{"formula": "TmCoI", "sg": "P-3m1", "xc": "r²SCAN+rVV10", "density [g/cm³]": 7.67, "energy above competing phases [meV/atom]": -19, "states at Fermi level [per eV per atom]": 0.17}